monoclinic Ti₆CoNi₅ [C2/m, no. 12] by MACE-MPA-0 (machine-learned potential) (remark: doubtful: the cell and its end members may not have kept one structure) => TiCo–TiNi mixing energy (Immm endmembers as reference) 5.626 meV/atom